Task: estimate the r2SCAN+rVV10 result for the reaction O-H* + APTES → O-Si(OEt)2(C3H8N)* + EtOH (APTES = (3-aminopropyl)triethoxysilane) on amorphous SiO2 with 4.1 OH per nm² (1.45 nm² cell) (remark: one patch of a glass that a learned potential made; the slab has a lower form).
Answer: length of the new Si-O bond in the product 1.65 Å